hexagonal Ga<sub>6</sub>IrTeSe in P-62m / DFT (PBEsol) / ΔE relative to the P-62c configuration 0.121 meV per atom